Calculated properties

Calculations on Sc2CrReCSi2 in P1 with HSE yield a calculated VBM–CBM gap of 0.00 eV.
With HSE, we obtain for a (010)-oriented surface of Ga3NP2 in Imm2 (21.9 Å thick) an ionization energy of 5.72 eV.
Calculations on a neutral Vac(F) center (next to 1 V) in Na2NiVF7 in Imma (44-atom supercell, referenced to the pure elements) with r2SCAN+rVV10 (remark: not the ground state; doubtful: it includes the strain energy of another functional's geometry) yield an energy of formation of 5.45 eV.
With HSE, we obtain for a (110)-oriented surface of AlNbO4 in I4_1md (9.1 Å thick) a calculated direct band gap of 4.219 eV.
With SG4, we obtain for a neutral Ca(i) center in CaAg2SnS4 in I-42m (32-atom supercell, referenced to the pure elements) (remark: doubtful: it includes the strain energy of another functional's geometry) an energy of formation of -2.20 eV.
Calculations on Ga2SnI6 in R3 with rVV10 yield a me* of 0.41 m_e.
With GGA-PBEsol, we obtain for a neutral V(N) center (site 1 of 3) in Ta6Nb2CN3 in P2/m (24-atom supercell, referenced to the pure elements) an energy of formation of 3.25 eV.
With r2SCAN+SOC, we obtain for Nb13W3 in Amm2 a DOS near EF (about ±0.4 eV) of 1.137 states/eV per atom.